LAK on r2SCAN geometries run on amorphous 3:2:1 indium-gallium-zinc oxide, O atom (bonded to 2 Ga and 2 Zn; 3.91 Å from the defect) at an O vacancy with one H 2.3 Å away (charge -1; as H on metal; the missing O was bonded to 2 In and 2 Ga; the metals nearest to the vacant site are In at 1.8 Å, Ga at 2.2 Å, In at 2.4 Å, Ga at 2.4 Å and In at 2.8 Å) (remark: such values missed their lab check; a learned potential made the glass; metals trap two of the electrons, and in HSE06 such forms are almost never as stable as charge +1) finished: quadrupole coupling C_Q of ¹⁷O = 2.27 MHz
HSE06 hybrid DFT run on monoclinic ZrO2 in P21/c, Si on Zr's site next to Si on Zr's site, charge -1, spin 1/2, about C1 symmetry, nucleus: Zr with 7 O at 2.07 to 2.26 Å, 3.37 Å from the atom with the most spin (remark: this charge is never the stable one) finished: net spin on the atom (in its Voronoi cell) = 0.120 electrons, net s spin on the atom (in its PAW sphere) = 0.009 electrons, net p spin on the atom (in its PAW sphere) = 0.001 electrons, net d spin on the atom (in its PAW sphere) = 0.081 electrons
harmonic transition-state theory on optB88-vdW//rev-vdW-DF2 run on dissociation step Mo(NH3)Br3(ad) → MoBr3(ad) + NH3(ad) on β-Mo2N(001) with mixed Mo/N termination (remark: the same calculation in rev-vdW-DF2 missed its lab check on barriers; the barrier may be far too high, as the path may not begin at the reactant's lowest pose; a reactant or product has no intact minimum; further bonds break past the saddle) finished: log10 of the forward rate constant in s⁻¹ (200 °C) = 7.5, log10 of the forward rate constant in s⁻¹ (300 °C) = 8.5, log10 of the forward rate constant in s⁻¹ (400 °C) = 9.1
r2SCAN+rVV10 run on alpha-cristobalite SiO2 (101) surface carrying 4.9 × 10¹⁴ single silanols/cm², band of the antisymmetric deformation of CH3 bonded to C (6 modes per cell) at the reacting site after the step O-HfCl3* + tBuOH → O-HfCl2(OtBu)* + HCl (earlier: HfCl4 binds at O-H and loses Cl as HCl), 1.6 nm² cell (remark: such values missed their lab check in r2SCAN+rVV10; the product may have lower forms) finished: harmonic wavenumber (intensity-weighted mean) = 1495 cm-1, harmonic wavenumber with D in place of H = 1071 cm-1
DD-r2SCAN run on 4H-silicon carbide, Al-F pair (Al(Si)–F(i)), on the hexagonal site of Si, net spin 0 μB at charge 0 and 1 μB at charge -1, in a metastable form at charge 0 (remark: a lower electronic state was found; one charge is never the lowest (negative U); one vibration describes it poorly; from an extrapolated curve; such values missed their lab check) finished: Huang Rhys factor (charge -1, from the geometry of charge 0) = 87
HSE06 on r2SCAN geometries run on amorphous 1:1:4 indium-gallium-zinc oxide, In atom (neighbours O at 2.03, 2.15, 2.19 and 2.25 Å; H at 1.78 Å; nearest metal Zn at 3.00 Å; 1.78 Å from the defect) at an O vacancy holding two H (charge 0; as two H on metals; the missing O was bonded to 1 In, 1 Ga and 2 Zn; nearest metals Ga at 1.8 Å, Zn at 2.1 Å, In at 2.4 Å, Zn at 2.6 Å and Ga at 3.3 Å) (remark: such values missed their lab check, which had only other elements; a learned potential made the glass) finished: quadrupole coupling C_Q of ¹¹⁵In = -430 MHz, field-gradient asymmetry η = 0.82
r2SCAN meta-GGA run on monoclinic gallia, Hf-Mg pair (Hf(Ga)–Mg(Ga)), in its lowest form at each charge (remark: not checked against measurements) finished: lowest principal value of the elastic dipole (positive if it expands the crystal) (charge 0) = 10.8 eV, middle principal value of the elastic dipole (positive if it expands the crystal) (charge 0) = 12.1 eV, highest principal value of the elastic dipole (positive if it expands the crystal) (charge 0) = 12.3 eV
r2SCAN ΔSCF on r2SCAN+rVV10 geometries run on bare NiSi (010) substrate (Pnma axes, b < a, c), surface Ni atom (bonded to 4 Si, and to Zr of the adsorbate; 0.1 Å below the adsorbate-free surface's top heavy atom) beside intact adsorbed Zr(NEtMe)4, coverage 0.44 per nm² (remark: its lab check passed, but had no case like this; the thin slab distorts; the surface is metastable, as it has a lower form; partly dissociated, with a bond stretched by over 18%; its calibration, in a metal, may not carry over) finished: core-level Ni 2p3/2 binding energy (from the Fermi level, calibrated to one measured line) = 853.09 eV
LAK on r2SCAN geometries run on amorphous indium-zinc oxide (1:2 In:Zn), In atom (bonded to 5 O; to 6 O without the defect; 2.42 Å from the defect) at an O vacancy with one H 2.4 Å away (charge -1; as H on metal; the missing O was bonded to 2 In and 2 Zn; the metals nearest to the vacant site are In at 1.8 Å, Zn at 2.2 Å, In at 2.4 Å, Zn at 2.4 Å and Zn at 3.5 Å) (remark: such values missed their lab check, which had only other elements; a learned potential made the glass; it may ionize in a larger cell; metals trap two of the electrons, and in HSE06 such forms are almost never as stable as charge +1) finished: quadrupole coupling C_Q of ¹¹⁵In = 221 MHz
r2SCAN+rVV10 run on Ruddlesden-Popper Ca5Zr4O13, stress-free, space group Cmc21, the ideal Ruddlesden-Popper cell's axes a ≤ b (remark: this method missed its lab check) finished: soft-mode frequency along a = 273 cm-1, soft-mode frequency along b = 273 cm-1, soft-mode frequency along c = 102 cm-1, soft-mode share of the ionic permittivity along a = 0.19, soft-mode share of the ionic permittivity along b = 0.19, soft-mode share of the ionic permittivity along c = 0.26
r2SCAN meta-GGA run on ruthenium monosilicide (RuSi) in Pm-3m, isolated [111] wire in vacuum, 0.87 nm in diameter,, 24 atoms per repeat, as Ru12Si12, 300 K, current along the wire (remark: not checked against measurements) finished: ballistic conductance (Fermi level shifted by -0.2 eV) = 6.00 G₀, ballistic conductance (Fermi level shifted by -0.1 eV) = 6.91 G₀, ballistic conductance (Fermi level shifted by +0.1 eV) = 6.47 G₀, ballistic conductance (Fermi level shifted by +0.2 eV) = 6.96 G₀
HISS run on model 2 of the a-SiO2/a-InGaZnO4 interface with a nearby O vacancy and added N, 2.3 Å into the amorphous InGaZnO4 from interface 1 (remark: one site in one model; the defect moves or rebonds away from this site; includes a wider rearrangement of the stack; an unsure charge correction; the same calculation in HSE06 missed its lab check) finished: transition level above valence band of amorphous InGaZnO4 (+5/+1) = 2.31 eV